Simulation summary

Compound  System  Method  Remark  Result
Ge(100)-(2×1), with one H on each dimer atom, after replacing 1.6 H per nm² by F  reaction H(surface) + HF(g) → F(surface) + H2(g), 1.28 nm² cell  RPA@PBEsol//r²SCAN+rVV10  r2SCAN+rVV10 missed its lab check on metals  average ΔE of reaction over the coverage range from zero to the present coverage -0.34 eV
fluorinated monoclinic ZrO2(001), with 7.5 bridging F per nm², after replacing 3.7 O per nm² by 2 F each  reaction O(surface) + 2 HF(g) → 2 F(surface) + H2O(g), 1.07 nm² cell  HSE06//r²SCAN+rVV10  not checked against measurements  average ΔE of reaction over the coverage range from zero to the present coverage -1.49 eV; mean reaction energy between 2.8 nm⁻² and this coverage -1.41 eV
restructured fluorinated hexagonal La₂O₃(0001) bearing F, with 3.3 O per nm² each replaced by 2 F  reaction O(surface) + F2(g) → 2 F(surface) + 1/2 O2(g), periodic surface cell, 1.20 nm² in area  rev-vdW-DF2//r²SCAN+rVV10  not checked against measurements; a rebuilt layer, which a real surface needn't reach; the slab may be too thin  average ΔE of reaction over the coverage range from zero to the present coverage -5.12 eV
initially bare Pd(111), after adsorbing 1.3 Br per nm²  reaction Br(g) → Br(surface), 0.79 nm² cell  r²SCAN+rVV10  this method missed its lab check; its electronic state is in doubt; r2SCAN+rVV10's magnetism here may be an artefact  average ΔE of reaction over the coverage range from zero to the present coverage -3.31 eV
initially clean α-Al₂O₃(11̄02) surface with 4.1 O atoms per nm² each replaced by 2 F  reaction O(surface) + F2(g) → 2 F(surface) + 1/2 O2(g), periodic surface cell, 1.22 nm² in area  HSE06//r²SCAN+rVV10  not checked against measurements; a rebuilt layer, which a real surface needn't reach  average ΔE of reaction over the coverage range from zero to the present coverage -5.29 eV
restructured a-SiO₂ terminated by free OH after adsorption of 2.8 HF molecules per nm²  reaction HF(g) → HF(surface, split or whole), periodic surface cell, 1.45 nm² in area  HSE06//r²SCAN+rVV10  not checked against measurements; a rebuilt layer, which a real surface needn't reach; its edge-sharing tetrahedra may be unusually reactive; one patch of a glass that a learned potential made  mean reaction energy between 1.4 nm⁻² and this coverage -1.01 eV
initially bare TaN(100) in its cubic phase, after O-for-N substitution of 10.4 N per nm² at 2 O per N  reaction N(surface) + 2 H2O(g) → 2 O(surface) + NH3(g) + 1/2 H2(g), periodic surface cell, 0.77 nm² in area  r²SCAN+rVV10  not checked against measurements; a rebuilt layer, which a real surface needn't reach; r2SCAN+rVV10's magnetism here may be an artefact; the slab may be too thin; the starting surface has a lower form  average ΔE of reaction over the coverage range from zero to the present coverage -2.75 eV; mean reaction energy between 7.8 nm⁻² and this coverage -2.25 eV
Ag(111) surface carrying 20.8 adsorbed hydrogen atoms per nm², with no termination before adsorption  reaction H(g) → H(surface), periodic surface cell, 0.86 nm² in area  RPBE//r²SCAN+rVV10  r2SCAN+rVV10 missed its lab check; a rebuilt layer, which a real surface needn't reach  average ΔE of reaction over the coverage range from zero to the present coverage -1.81 eV
Rh(111) surface carrying 8.0 adsorbed chlorine atoms per nm², with no termination before adsorption  reaction 1/2 Cl2(g) → Cl(surface), periodic surface cell, 0.75 nm² in area  r²SCAN+rVV10  this method missed its lab check; r2SCAN+rVV10's magnetism here may be an artefact  average ΔE of reaction over the coverage range from zero to the present coverage -2.03 eV; mean reaction energy between 5.4 nm⁻² and this coverage -1.30 eV
diamond(111), with one H on each top C atom, after replacing 18.3 H per nm² by Cl  reaction H(surface) + 1/2 Cl2(g) → Cl(surface) + 1/2 H2(g), 0.88 nm² cell  rev-vdW-DF2//r²SCAN+rVV10  r2SCAN+rVV10 missed its lab check on metals; a rebuilt layer, which a real surface needn't reach  average ΔE of reaction over the coverage range from zero to the present coverage 1.20 eV
initially unpassivated GaN(101̄0) with chlorine adsorbed to an areal density of 12.2 atoms/nm²  reaction 1/2 Cl2(g) → Cl(surface), periodic surface cell, 0.99 nm² in area  rev-vdW-DF2//r²SCAN+rVV10  not checked against measurements; a rebuilt layer, which a real surface needn't reach  average ΔE of reaction over the coverage range from zero to the present coverage -1.33 eV; mean reaction energy between 8.1 nm⁻² and this coverage -1.01 eV
initially bare Si-Co-Si-trilayer-terminated CoSi₂(111) after adsorption of 3.6 S per nm²  reaction H2S(g) → S(surface) + H2(g), periodic surface cell, 1.10 nm² in area  RPBE//r²SCAN+rVV10  not checked against measurements; a rebuilt layer, which a real surface needn't reach  average ΔE of reaction over the coverage range from zero to the present coverage -0.78 eV
Ir(100) surface carrying 6.8 adsorbed bromine atoms per nm², with no termination before adsorption  reaction HBr(g) → Br(surface) + 1/2 H2(g), periodic surface cell, 1.18 nm² in area  RPBE//r²SCAN+rVV10  r2SCAN+rVV10 missed its lab check  average ΔE of reaction over the coverage range from zero to the present coverage -0.91 eV
Nb(110) surface carrying 1.1 adsorbed hydrogen atoms per nm², with no termination before adsorption  reaction 1/2 H2(g) → H(surface), periodic surface cell, 0.92 nm² in area  r²SCAN+rVV10  this method missed its lab check  average ΔE of reaction over the coverage range from zero to the present coverage -1.07 eV
Co(0001) surface carrying 4.8 adsorbed chlorine atoms per nm², with no termination before adsorption  reaction Cl(g) → Cl(surface), periodic surface cell, 0.63 nm² in area  rev-vdW-DF2//r²SCAN+rVV10  r2SCAN+rVV10 missed its lab check  average ΔE of reaction over the coverage range from zero to the present coverage -3.77 eV
initially unpassivated In₀.₅Ga₀.₅As(110) with chlorine adsorbed to an areal density of 12.3 atoms/nm²  reaction HCl(g) → Cl(surface) + 1/2 H2(g), periodic surface cell, 1.46 nm² in area  r²SCAN+rVV10  this method missed its lab check on metals; a rebuilt layer, which a real surface needn't reach; the alloy is an ordered stand-in  average ΔE of reaction over the coverage range from zero to the present coverage -0.71 eV
initially bare InP(110), after adsorbing 1.4 I per nm²  reaction 1/2 I2(g) → I(surface), 1.47 nm² cell  rev-vdW-DF2//r²SCAN+rVV10  r2SCAN+rVV10 missed its lab check on metals  average ΔE of reaction over the coverage range from zero to the present coverage -1.09 eV
Si(111), with one H on each top Si atom, after adsorbing 2.6 HCl per nm²  reaction HCl(g) → HCl(surface, split or whole), 1.15 nm² cell  (RPA+rSE)@PBEsol//r²SCAN+rVV10  r2SCAN+rVV10 missed its lab check on metals; a rebuilt layer, which a real surface needn't reach  average ΔE of reaction over the coverage range from zero to the present coverage -0.69 eV
initially bare 4H-SiC(11-20), after adsorbing 11.2 Cl per nm²  reaction HCl(g) → Cl(surface) + 1/2 H2(g), 1.07 nm² cell  RPBE//r²SCAN+rVV10  r2SCAN+rVV10 missed its lab check on metals; a rebuilt layer, which a real surface needn't reach  average ΔE of reaction over the coverage range from zero to the present coverage -0.67 eV
initially bare GaAs(110), after adsorbing 0.7 O per nm²  reaction H2O(g) → O(surface) + H2(g), 1.35 nm² cell  (RPA+rSE)@PBEsol//r²SCAN+rVV10  r2SCAN+rVV10 missed its lab check on metals; a rebuilt layer, which a real surface needn't reach  average ΔE of reaction over the coverage range from zero to the present coverage 0.30 eV
reconstructed hydroxylated tetragonal SrTiO₃(001), SrO-terminated, with OH bridging two Sr and lattice OH, after replacing 0.8 OH per nm² by F  reaction OH(surface) + HF(g) → F(surface) + H2O(g), periodic surface cell, 1.21 nm² in area  rev-vdW-DF2//r²SCAN+rVV10  not checked against measurements  average ΔE of reaction over the coverage range from zero to the present coverage -0.75 eV
initially unpassivated ZrN(100) with chlorine adsorbed to an areal density of 7.2 atoms/nm²  reaction 1/2 Cl2(g) → Cl(surface), periodic surface cell, 0.84 nm² in area  RPBE//r²SCAN+rVV10  not checked against measurements  average ΔE of reaction over the coverage range from zero to the present coverage -2.36 eV; mean reaction energy between 4.8 nm⁻² and this coverage -1.76 eV
Au(100) surface carrying 11.9 adsorbed sulfur atoms per nm², with no termination before adsorption  reaction 1/2 S2(g) → S(surface), periodic surface cell, 1.34 nm² in area  RPBE//r²SCAN+rVV10  r2SCAN+rVV10 missed its lab check; a rebuilt layer, which a real surface needn't reach  average ΔE of reaction over the coverage range from zero to the present coverage -0.65 eV; mean reaction energy between 8.9 nm⁻² and this coverage -0.83 eV
otherwise bare In₂O₃(111) slab in the bixbyite structure carrying 6.8 adsorbed HCl per nm²  reaction HCl(g) → HCl(surface, split or whole), periodic surface cell, 1.78 nm² in area  (RPA+rSE)@PBEsol//r²SCAN+rVV10  not checked against measurements; a rebuilt layer, which a real surface needn't reach  average ΔE of reaction over the coverage range from zero to the present coverage -1.42 eV